Crystal	Symmetry	System	Theory	Cell volume per atom [Å3/atom]
CrCdSi4O10	P4/ncc	-	HISS	12.7
SeBr3	Cm	-	PET-OMat-S+D3(BJ) (machine-learned potential)	31.4
CAl4Cl6O	R3m	at 1 GPa	r2SCAN+D3(BJ)	24.5
Ni5GaP	P4/mmm	-	DFT (LDA)	10.8